Q: What does r2SCAN+rVV10 give for the reaction RuCp2 → Ru(C5H5)* + C5H5* (opening one of the surface's Si-N bonds; RuCp2 = bis(cyclopentadienyl)ruthenium) on amorphous Si3N4 with 4.3 F and 4.3 NH per nm² (1.16 nm² cell) (remark: its edge-sharing tetrahedra may be unusually reactive; one patch of a glass that a learned potential made; the slab has a lower form)?
A: The product-state length of the newly formed Ru–N bond is 1.95 angstrom and the product-state length of the newly formed C–Si bond is 1.90 angstrom.